DFT results

We ran r2SCAN with HSE06 band edges on interstitial Mg in B-Nb2O5 (C2/c) (in the growth that favours it most, with chemical potentials relative to the elements of -3.52 eV for Mg) (remark: a lower state may be missing; not checked against measurements) and found that its formation energy in the +2 charge state with the Fermi level at the valence band maximum is -5.86 eV, its formation energy in the +1 charge state with the Fermi level at the valence band maximum is -2.12 eV and its defect formation energy with EF halfway between the VBM and CBM is -1.80 eV.
When the bond-breaking step CHCHC* → CCHC* + hydrogen adatom on rhodium (111) with a preadsorbed CH3C density of 4.0 nm⁻² (A = 1.01 nm²) is calculated with rev-vdW-DF2 (remark: this method missed its lab check on clean surfaces' barriers), the forward activation barrier from the adsorbed reactant is 0.68 eV, the reverse reaction barrier with respect to separately adsorbed products is 0.61 eV and the difference in gas-referenced transition-state energy between the covered and clean surfaces (covered − clean) is 0.15 eV.